an extra Ga atom in amorphous SiBCN with 8% H, charge +1, mean over cells' lowest sites
functional: r2SCAN meta-GGA
remark: this method missed its lab check; the glass is a bond-switching model; the guest binds to a flaw of the glass in some cells
nearest-neighbour distance from Ga: 1.96 Å

an extra Ga atom in amorphous Al2O3, charge 0, mean over cells' lowest sites
functional: r2SCAN meta-GGA
remark: this method missed its lab check; a learned potential made the glass; charge or spin leaves the guest in some cells
nearest-neighbour distance from Ga: 2.14 Å

Ru in P6_3/mmc, #194, Ga_Ru at the prismatic ⟨a⟩ edge dislocation, b = 1/3⟨11-20⟩, line direction [0001], slip plane (1-100), one defect per 8.5 Å of dislocation line
functional: DFT (PBEsol)
dNN(Ga) in the bulk: 2.65 Å
net charge on the gallium atom from Löwdin population analysis, in the bulk: -0.75 e

Ge in Fd-3m, #227, Ga substituting for Ge at the Lomer dislocation, Burgers vector 1/2⟨110⟩, line along ⟨110⟩, glide plane (001), core structure: 5/7 ring, one defect per 16.1 Å of line
functional: r2SCAN meta-GGA
remark: the crystal between the cell's cores is strongly sheared
dNN(Ga) at the dislocation core, q = -1: 2.51 Å
q_Löwdin(Ga) at the dislocation core, defect charge q = -1: -0.07 e
distance from the dislocation core center to the most stable site, q = -1: 2.9 Å
excess Voronoi volume, in the undecorated dislocation core, of the lowest-energy site for defect charge -1: 22.3 %

interstitially incorporated Ga in amorphous Si2N2O, net charge +1, mean of per-cell minimum-energy sites
functional: r2SCAN meta-GGA
remark: this method missed its lab check; a learned potential made the glass; the guest binds to a flaw of the glass in some cells
nearest-neighbour distance from Ga: 1.99 Å

additional Ga atom in porous low-k organosilicate (SiCOH) containing two CH3 groups for every three Si, net charge +2, mean of per-cell minimum-energy sites
functional: r2SCAN meta-GGA
remark: this method missed its lab check; the glass is a bond-switching model
nearest-neighbour distance from Ga: 1.99 Å

Si in Fd-3m, #227, Ga substituting for Si at the interstitial-type Frank partial, Burgers vector 1/3⟨111⟩, line along ⟨110⟩, fault plane (111), core structure: 5/7 ring, with every atom fourfold, one defect per 15.4 Å of line
functional: r2SCAN meta-GGA
nearest-neighbour distance of Ga in the bulk, charge state -1: 2.38 Å
Löwdin charge of Ga in the bulk, charge state -1: -0.26 e

GaAs in F-43m, Ga on As's site at the perfect screw dislocation, Burgers vector 1/2⟨110⟩, line along ⟨110⟩, core structure: glide set, reconstructed with a double period, one defect per 16.0 Å of line
functional: r2SCAN meta-GGA
nearest-neighbour distance of Ga in the bulk, charge state -1: 2.38 Å
Löwdin charge of Ga in the bulk, charge state -1: -0.25 e
Hirshfeld-projected atomic moment of gallium in the bulk for defect charge -1: 0.20 μB

interstitial Ga atom in organosilicate glass (SiCOH) with 25% CH2 bridges, net charge +3, mean of per-cell minimum-energy sites
functional: r2SCAN meta-GGA
remark: this method missed its lab check; the glass is a bond-switching model
nearest-neighbour distance from Ga: 2.01 Å

an extra Ga atom in amorphous Si3N4, charge 0, mean over cells' lowest sites
functional: r2SCAN meta-GGA
remark: this method missed its lab check; a learned potential made the glass; the guest binds to a flaw of the glass in some cells; charge or spin leaves the guest in some cells
nearest-neighbour distance from Ga: 2.02 Å

an extra Ga atom in fluorosilicate glass (SiOF) with 7% F, charge +3, mean over cells' lowest sites
functional: r2SCAN meta-GGA
remark: this method missed its lab check; the glass is a bond-switching model
nearest-neighbour distance from Ga: 1.90 Å

one extra Ga atom in phosphosilicate glass whose P:Si atomic ratio is 1:8, net charge +1, mean of per-cell minimum-energy sites
functional: r2SCAN meta-GGA
remark: this method missed its lab check; the glass is a bond-switching model
nearest-neighbour distance from Ga: 2.08 Å